First-principles data

Within r2SCAN on HSE06 geometries, a substitutional rhodium impurity in Si-I (charge 0, spin 1/2, about C3v symmetry, nucleus: Si with 4 Si at 2.35 to 2.36 Å, 6.06 Å from the atom with the most spin, mean of 3 alike) (remark: sensitive to the k-mesh) is found to have a net unpaired spin inside the atomic Voronoi polyhedron of 0.040 electrons.